1. TaTi2N3 (space group P63mc), on the lattice of TaW2N3: SCAN calculated band gap 0.00 eV
2. GaB2NAs2 (space group P3m1), at 1.5 GPa: PBE0 calculated band gap 1.60 eV
3. Ga2NAs (space group P3m1), +1.5% biaxial strain in the (11-20) plane: N12 calculated band gap 0.00 eV
4. LaGaSi (space group P-6m2): DFT-PBEsol calculated band gap 0.00 eV
5. TeSe2 (space group R-3m): CAM-B3LYP calculated band gap 2.42 eV
6. Ti2VB2 (space group P4/mbm): DFT (r2SCAN) calculated band gap 0.00 eV
7. MgZn2Cl6 (space group C2/m): HSE06+D3(BJ) calculated band gap 5.95 eV
8. Mg2Cd3O5 (space group I4/mmm), on the lattice of Mg2Zn3O5: DFT-PBEsol calculated band gap 0.43 eV
9. Ba2NF (space group R-3m), at 2 GPa: evGW0@r²SCAN calculated band gap 1.92 eV
10. cubic Zr3N4, +2% biaxial strain in the (001) plane: hybrid DFT (HSE06) calculated band gap 1.46 eV [measured: unstrained Zr3N4 (cubic (c-Zr3N4), I-43d): band gap 1.6 eV]
11. SrHfNb2O8 (space group P-3m1): PBEsol+DMFT calculated band gap 5.46 eV
12. WIn2BiO8 (space group Cmmm): hybrid DFT (HSE06) calculated band gap 0.00 eV
13. Ti2Zr3WC3 (space group P3m1), on the lattice of Ti2Ta3WC3: DFT (LDA) calculated band gap 0.00 eV
14. ScBi2SbS6 (space group P1), -2.4% uniaxial strain along [001]: DFT (LDA) calculated band gap 1.44 eV
15. Ti3B4 (space group Immm): HSE03 calculated band gap 0.00 eV
16. GaAlAsSb (space group P3m1), at 6 GPa: DFT (LDA) calculated band gap 0.49 eV